Computed values

trigonal Na$_2$BaSe$_2$ [P$\bar{3}$m1, #164] by G0W0@r2SCAN, before the exciton -> calculated G0W0 band gap without excitonic effects 4.36 eV
natisite-type lithium titanosilicate by G0W0@r2SCAN, before the exciton -> calculated G0W0 band gap without excitonic effects 6.42 eV
monoclinic RbPH$_2$ [P2$_1$/m, #11] by G0W0@r2SCAN, before the exciton -> calculated G0W0 band gap without excitonic effects 4.31 eV
Ga4SeS5 [Pmm2] by G0W0@r2SCAN, before the exciton -> calculated G0W0 band gap without excitonic effects 2.29 eV
low-temperature LiGaSi$_2$O$_6$ clinopyroxene by G0W0@r2SCAN, before the exciton -> calculated G0W0 band gap without excitonic effects 8.03 eV
monoclinic dicalcium aluminosilicate [P2$_1$, #4] by G0W0@r2SCAN, before the exciton -> calculated G0W0 band gap without excitonic effects 7.44 eV
triclinic BaSiB$_2$O$_6$ [P1, #1] by G0W0@r2SCAN, before the exciton -> calculated G0W0 band gap without excitonic effects 8.94 eV
strontiohurlbutite (SrBe$_2$(PO$_4$)$_2$) by G0W0@r2SCAN, before the exciton -> calculated G0W0 band gap without excitonic effects 9.35 eV
AgVCl6 [R-3] by G0W0@r2SCAN, before the exciton -> calculated G0W0 band gap without excitonic effects 0.93 eV
wurtzite zinc monosulfide [P6$_3$mc, #186] by G0W0@r2SCAN, before the exciton -> calculated G0W0 band gap without excitonic effects 3.76 eV
monoclinic InAlCl$_4$ [P2$_1$/c, #14] by G0W0@r2SCAN, before the exciton -> calculated G0W0 band gap without excitonic effects 6.48 eV
K4CdZnS4 [I222] by G0W0@r2SCAN, before the exciton -> calculated G0W0 band gap without excitonic effects 4.27 eV
K2O2 [Immm] by G0W0@r2SCAN, before the exciton -> calculated G0W0 band gap without excitonic effects 5.24 eV
K4SeBr2 [R-3m] by G0W0@r2SCAN, before the exciton -> calculated G0W0 band gap without excitonic effects 4.64 eV
vacancy-ordered double perovskite Cs2SnCl6 [Fm-3m] by G0W0@r2SCAN, before the exciton -> calculated G0W0 band gap without excitonic effects 5.47 eV
ZrSnCl6 [P-31c] by G0W0@r2SCAN, before the exciton -> calculated G0W0 band gap without excitonic effects 4.72 eV